When Ca2NI (space group R-3m) is calculated with r²SCAN+rVV10, the B$_0$ is 58 GPa.